DFT results

MACE-MPA-0 (machine-learned potential) predicts that the magnesium cadmium zinc oxide Mg₃CdZn₃O₇ (space group R3m) ((0001) in-plane biaxial strain of +1.2%) has an energy relative to the unstrained cell of 2.356 meV/atom and a mean in-plane stress, positive in tension of 2.394 GPa. PET-OMat-S (machine-learned potential) predicts that Zn3Al2S5Se (space group R3) (+3% biaxial strain in the (0001) plane, other dimensions held) has an energy relative to the unstrained cell of 13.07 meV/atom and a mean in-plane stress, positive in tension of 2.945 GPa. SevenNet-0 (machine-learned potential) predicts that the W-Cr-Ni compound WCrNi₆ (space group Pmm2) (+2% [010] uniaxial strain, lateral dimensions fixed) has an energy relative to the unstrained cell of 4.631 meV/atom and a uniaxial stress, positive in tension of 6.270 GPa. MACE-MPA-0 (machine-learned potential) predicts that the barium lead tantalum oxide BaPbTa₂O₆ (space group P4/mmm) ((001) in-plane biaxial strain of +1%) has an energy relative to the unstrained cell of 2.715 meV/atom and a mean in-plane stress, positive in tension of 3.051 GPa. DFT (LDA) predicts that ordered Cd₀.₂Zn₀.₈O (space group Immm) (+4.5% [010] uniaxial strain, lateral dimensions fixed) has an energy relative to the unstrained cell of 15.99 meV/atom and a uniaxial stress, positive in tension of 10.36 GPa. WC predicts that zinc-blende BeS (space group F-43m) (+1.5% biaxial strain in the (111) plane) has an energy relative to the unstrained cell of 4.140 meV/atom, a mean in-plane stress, positive in tension of 3.279 GPa and a hole mass (harmonic mean over directions) of 0.477 m_e. DFT-PBEsol gives RbUO₃Cl (space group P2₁/m) (uniaxial strain ∥ [100]: +3%) an energy relative to the unstrained cell of 2.385 meV/atom and a uniaxial stress, positive in tension of 1.193 GPa. PET-MAD-S 1.6 (machine-learned potential) predicts that FeSi (space group Pm-3m) (+0.5% biaxial strain in the (111) plane) has an energy relative to the unstrained cell of 0.786 meV/atom and a mean in-plane stress, positive in tension of 2.478 GPa.